Crystal & Symmetry & System & observed & Functional & Remark & Result \\
\hline
MgZn5Te6 & P3m1 & Au substituting for Zn (site 2 of 5), 1 in 15 & - & sX-LDA & - & calculated gap between the highest occupied and lowest unoccupied levels 0.000 eV \\
α-Sr2CrO4 & I4/mmm & - & - & r2SCAN+rVV10 & doubtful: it includes the strain energy of another functional's geometry & E$_{form}$ -2.9 eV/atom \\
rhombohedral AlAs$_4$Ga$_3$ & R3m & neutral arsenic vacancy defect (site 7 of 8), 48-atom cell, chemical potentials of the pure elements & - & DFT-HSE06 & doubtful: it includes the strain energy of another functional's geometry & formation enthalpy 3.8 eV \\
Sn3GeSi6 & R3m & - & - & DFT-PBEsol & - & calculated gap between the highest occupied and lowest unoccupied levels 0.000 eV \\
PtScSn & - & (10-10) film, approx. thickness 8 Å, Pd instead of the outermost Pt & - & DFT-PBEsol & - & density of states within about 0.2 eV of the Fermi energy 0.864 states/eV per atom \\
tetragonal CrB & I41/amd & (100) surface, 4.3 Å film & CrB (Cmcm): work function = 3.03 eV (298 K) & DFT-PBEsol & - & work function 4.6 eV \\
tetragonal Br$_2$Cl$_4$K$_2$Ru & I4/mmm & (101) facet, d$_{slab}$ = 11.4 Å & - & DFT (LDA) & - & net spin moment 0.2 Bohr magnetons per atom \\
tetragonal ScTe$_2$Y$_2$ & P4/mbm & - & - & DFT-r2SCAN & - & density of states within about 0.4 eV of the Fermi energy 0.879 states/eV per atom \\
trigonal In$_4$N$_3$P & P3m1 & indium-site gallium (site 2 of 4), on 1 of 16 sublattice sites & - & HSEsol & - & density of states within about 0.4 eV of the Fermi energy 0.064 states/eV per atom \\
hexagonal BaInPt$_2$ & P6$_3$/mmc & (10$\bar{1}$0) facet, d$_{slab}$ = 8.0 Å & - & r2SCAN+SOC & - & work function 3.6 eV \\
MgO2 & Pa-3 & Bi substituting for Mg, 1 in 16 & - & optB88-vdW & - & net magnetic moment of the simulation cell (spin only) 0.998 Bohr magnetons; largest on-site spin moment 0.388 Bohr magnetons \\
monoclinic Li$_2$N$_5$Ta$_3$ & C2/m & - & - & SG4 & doubtful: it includes the strain energy of another functional's geometry & E$_{form}$ -1.2 eV/atom \\
trigonal MoO$_6$RbTe & P312 & (11$\bar{2}$0) facet, d$_{slab}$ = 5.3 Å & - & DFT-r2SCAN & doubtful: the cell's symmetry or starting geometry may have kept it from a lower structure & density of states within about 0.2 eV of the Fermi energy 0.040 states/eV per atom \\
tetragonal Al$_3$Ru$_2$ & I4/mmm & ruthenium-site sodium, on 1 of 10 sublattice sites & - & DFT-r2SCAN & - & substitution energy E$_{sub}$ 3.6 eV \\
Mg2Rh3Ge2 & R-3m & - & - & DFT-PBEsol & - & calculated band gap 0.0 eV \\
monoclinic In$_5$N$_2$P$_3$ & Cm & (010) facet, d$_{slab}$ = 3.9 Å & - & DFT-r2SCAN & - & EA 3.7 eV \\
trigonal Cd$_5$InPd$_2$ & P3m1 & - & - & N12 & - & average volume per atom 20 A^3/atom \\
B2CV6 & R-3 & - & - & r2SCAN-L & doubtful: the cell and its end members may not have kept one structure & ΔH$_{mix}$ relative to CV$_2$ (P$\bar{3}$m1) and BV$_2$ (P$\bar{3}$m1) 3.831 meV atom⁻¹ \\
tetragonal Al$_4$Cr$_3$ & I4/mmm & neutral chromium vacancy defect (8-fold site), 35-atom simulation cell & - & DFT-r2SCAN & - & density of states within about 0.4 eV of the Fermi energy 0.467 states/eV per atom; spin polarisation of the electronic states near the Fermi level -17.81 %; net magnetic moment of the simulation cell (spin only) 9.059 Bohr magnetons; largest on-site spin moment 2.369 Bohr magnetons \\
tetragonal CCo$_2$MgRu & P4/mmm & neutral magnesium-on-cobalt antisite defect, 30-atom cell, chemical potentials of the pure elements & - & DFT-PBEsol & - & formation enthalpy 0.5 eV \\
Cr3Si & Pm-3n & Nb substituting for Si, 1 in 8 & - & DFT (LDA) & doubtful: it includes the strain energy of another functional's geometry & substitution energy E$_{sub}$ 3.5 eV \\
FeGa2Al6 & - & (10-10) film, about 12 Å thick (on the ordered crystal's own axes), with Tl for the outermost Al & - & PBEsol+DMFT & - & largest long-lived d-shell local moment in the paramagnetic state 0.410 Bohr magnetons; highest instantaneous on-site magnetic moment of the d electrons 1.675 Bohr magnetons; m*/m$_{band}$ 1.318 \\
Cl$_2$Co$_2$O$_4$Sr$_3$ & - & (101) film, slab thickness of about 8 Å & - & GAM & - & density of states within about 0.2 eV of the Fermi energy 0.366 states/eV per atom; spin polarisation of the electronic states near the Fermi level -84.51 %; largest on-site spin moment 2.293 Bohr magnetons \\
Rh5Ge2Si & Pbam & (100) surface, 13.4 Å film & - & HISS & - & density of states within about 0.2 eV of the Fermi energy 0.395 states/eV per atom \\
triclinic Au$_2$SeSiSrTe$_3$ & P1 & - & - & SG4 & - & hole effective mass m$_h$* harmonically averaged over directions 0.452 m_0 \\
tetragonal Cs$_3$KS$_2$ & P$\bar{4}$m2 & neutral cesium-on-potassium antisite defect, 24-atom simulation cell & - & GW (G0W0 from HSE06) & - & calculated max. energy gap near E$_F$ 3.494 eV; calculated gap between the highest occupied and lowest unoccupied levels 3.494 eV \\
triclinic F$_2$MgMn$_2$O$_8$P$_2$ & P1 & neutral magnesium-on-manganese antisite defect (site 1 of 2), 30-atom simulation cell & - & r2SCAN+rVV10 & - & net magnetic moment of the simulation cell (spin only) 11 Bohr magnetons; largest on-site spin moment 3.694 Bohr magnetons \\
monoclinic As$_5$Bi$_3$Te$_6$ & Pm & - & - & DFT-r2SCAN & - & Bi–neighbour distance averaged over the 3 closest atoms 2.904 Å \\
rhombohedral NZr$_3$ & R$\bar{3}$c & - & - & MACE-MPA-0 (machine-learned potential) & - & lowest zone-center optical phonon frequency (negative if imaginary) 91.38 cm-1 \\
MoRu4Co3 & Cmm2 & neutral Co vacancy (site 2 of 2), 32-atom cell & - & DFT-r2SCAN & - & density of states within about 0.4 eV of the Fermi energy 1.052 states/eV per atom; spin polarisation of the electronic states near the Fermi level -11.94 %; net magnetic moment of the simulation cell (spin only) 15.68 Bohr magnetons; largest on-site spin moment 1.630 Bohr magnetons \\
MgNi2Sb & Fm-3m & Mn substituting for Ni, 1 in 16 & - & SevenNet-l3i5 (machine-learned potential) & - & substitution energy E$_{sub}$ 0.4 eV \\
monoclinic BaCa$_3$Sb$_4$Sn$_2$ & C2 & - & - & DFT-PBEsol & - & density of states within about 0.4 eV of the Fermi energy 0.418 states/eV per atom; ΔH$_{mix}$ relative to Ba$_2$SnSb$_2$ (Immm) and Ca$_2$SnSb$_2$ (Immm) 20.07 meV atom⁻¹ \\